Ba6AlSb2 (space group P-62m) was studied in r²SCAN+rVV10, where its enthalpy of formation equals -0.8 eV/atom.
Within r2SCAN, Pr5Ru3Al2 (space group I213) is found to have an enthalpy of formation of -0.4 eV/atom.
Within r2SCAN, Ni3Rh4 (space group Immm) is found to have an enthalpy of formation of 0.0 eV/atom.
Within r²SCAN+rVV10, KCmTe4 (space group P4/nbm) is found to have an enthalpy of formation of -1.1 eV/atom.
C4H4N2 (space group Pna21) was studied in r²SCAN+rVV10, where its enthalpy of formation equals 0.0 eV/atom.
LiAgPuBr6 (space group P-31c) was studied in r²SCAN+U, where its enthalpy of formation equals -1.4 eV/atom.
La4IrSeS2 (space group P2/m) was studied in r²SCAN+rVV10, where its enthalpy of formation equals -2.0 eV/atom.
NiPd5Au4 (space group P4/mmm) was studied in r2SCAN, where its enthalpy of formation equals -0.1 eV/atom.
Within r2SCAN, Ba2Pt2In (space group Immm) is found to have an enthalpy of formation of -0.8 eV/atom.
Hf4VIr3 (space group I4/mmm) was studied in r2SCAN, where its enthalpy of formation equals -0.8 eV/atom.
Within r²SCAN+rVV10, TlZnPuS3 (space group Cmcm) is found to have an enthalpy of formation of -1.3 eV/atom.
Within r2SCAN, RbNaZn3O4 (space group Cm) is found to have an enthalpy of formation of -1.6 eV/atom.
Within r2SCAN, SrLaMg2Ni (space group P4/mmm) is found to have an enthalpy of formation of -0.1 eV/atom.
Within r²SCAN+rVV10, Ba6BiPo2I3 (space group C2/m) is found to have an enthalpy of formation of -1.7 eV/atom.
NbNiCuAl (space group F-43m) was studied in r2SCAN, where its enthalpy of formation equals -0.3 eV/atom.
C4H10CuN12 (space group P21/c) was studied in r²SCAN+rVV10, where its enthalpy of formation equals 0.1 eV/atom.
Fr2NbOF5 (space group I4mm) was studied in r2SCAN, where its enthalpy of formation equals -3.2 eV/atom.
Within r2SCAN, MgCr2O7 (space group P21) is found to have an enthalpy of formation of -2.0 eV/atom.
Sr5ZnGa2 (space group I4/mcm) was studied in r2SCAN, where its enthalpy of formation equals -0.3 eV/atom.
Within r²SCAN+U, RaSrCu2O4 (space group P4/mmm) is found to have an enthalpy of formation of -1.8 eV/atom.
Within r2SCAN, Y2Au2Si3 (space group Cmcm) is found to have an enthalpy of formation of -0.7 eV/atom.
RbDy2CuSeS3 (space group Cmcm) was studied in r2SCAN, where its enthalpy of formation equals -1.9 eV/atom.
C12H8F2OS (space group P-1) was studied in r²SCAN+rVV10, where its enthalpy of formation equals -0.2 eV/atom.
PdCu2Ag (space group Cmmm) was studied in r2SCAN, where its enthalpy of formation equals 0.0 eV/atom.